[r²SCAN + spin-orbit coupling] RbH2PO4·H2O in P21/c: bandgap (r2SCAN, SOC included) = 6.03 eV
[r²SCAN+rVV10] rhombohedral Br8Cs4K3Rb in R-3m, #166: n(Cs 5p) per atom summed over filled states = 6.0, band center ε_5p − E_VBM of occupied Cs states = -6.35 eV, n(Rb 4p) per atom summed over filled states = 6.0, band center ε_4p − E_VBM of occupied Rb states = -8.59 eV, n(K 3p) per atom summed over filled states = 6.0, band center ε_3p − E_VBM of occupied K states = -11.47 eV
[r²SCAN+U+rVV10] tetragonal Br7Cs3Mn in P4/mbm, #127: Mn-site V_zz = -1.44 ×10²¹ V/m², EFG asymmetry parameter η at the Mn site = 0.13, magnitude of the Mn quadrupole coupling constant = 11.5 MHz, max. NQR freq. (Mn) = 3.45 MHz
[DFT (r2SCAN)] cubic Ga4Ru4Sr3 in I-43m, #217: Sr 4d partial density of states at the Fermi level per eV per Sr atom = 0.16, Ru 4d partial density of states at the Fermi level per eV per Ru atom = 0.52, Ga 4s partial density of states at the Fermi level per eV per Ga atom = 0.013, Ga 4p partial density of states at the Fermi level per eV per Ga atom = 0.15
[DFT (r2SCAN)] monoclinic Cs4Mo4O16Th in P2/c, #13: average volume of cesium atoms by Bader partitioning = 35.2 Å3, average volume of thorium atoms by Bader partitioning = 17.3 Å3, average volume of molybdenum atoms by Bader partitioning = 11.2 Å3, average volume of oxygen atoms by Bader partitioning = 17.7 Å3
[DFT (r2SCAN)] hexagonal Ge2Ru3Sc3Si in P-62m, #189: formation enthalpy = -1.0 eV atom⁻¹
[DFT (r2SCAN)] tetragonal BeCdS2 in P-4m2, #115: energy separation ΔE to the next valence band = 0.00 eV
[r²SCAN+rVV10] CoPd2Te6 in C2/m: spectral width of the hyperbolic regime = 0.00 eV, average interband contribution to Im(ε) in the 800–2500 nm range = 47
[DFT (r2SCAN)] tetragonal Rh2ScSi2 in I4/mmm, #139 (remark: metallic, and in good metals electrons carry most of the heat): electronic thermal conductivity κ_e at 300 K estimated using the Wiedemann-Franz law = 41 W/mK, B/G ratio = 2.00, speed of sound (longitudinal) = 6.67 km/s, shear wave velocity = 3.65 km/s, mean acoustic wave velocity = 4.07 km/s, Θ_D = 488 K, κ_L,min = 1.3 W/mK
[r²SCAN+U] double perovskite La2NiO6Ti: separation of the two highest valence bands in the VBM spin channel = 0.00 eV
[r²SCAN+U shifted to the HSE06 gap] trigonal B2Fe2K2O7 in P321, #150: optical absorption edge at 1 μm⁻¹ (direct transitions only) = 4.56 eV, calculated excess of the optical onset over the energy gap = 0.05 eV, optical absorption edge at 10 μm⁻¹ (direct transitions only) = 4.80 eV, α at 589 nm (direct transitions only) = 0.00 per μm, theoretical maximum power conversion efficiency of a 0.5 μm thick solar cell from direct absorption = 0.0 %
[DFT (r2SCAN)] tetragonal Au5CaGa in I-4m2, #119: formation enthalpy = -0.4 eV atom⁻¹
[DFT (r2SCAN)] K3Ac3NpO8 in R-3m: site-projected magnetic moment of Np = 2.62 Bohr magnetons
[DFT (r2SCAN)] Ti6GeSi2 in P-62m: bare intraband plasma frequency ħω_p = 2.71 eV, lowest unscreened intraband plasma energy over electric-field directions = 1.68 eV, lowest bulk plasmon energy = 18.11 eV, quasi-static Q_LSPR (−ε_1/ε_2) at 633 nm = 0.34, solar absorptivity of the opaque material = 45 %, light transmittance τ_v of a 10 nm layer = 33 %
[DFT (r2SCAN)] HfRhAs in Pnma: solar absorptivity of the opaque material = 47 %, light transmittance τ_v of a 10 nm layer = 21 %, spectral width of the hyperbolic regime = 0.00 eV, average interband contribution to Im(ε) in the 800–2500 nm range = 24
[DFT (r2SCAN)] monoclinic AgCa4Ru in C2/c, #15: (ρλ)_max (worst transport axis) = 39.6 ×10⁻¹⁶ Ω m²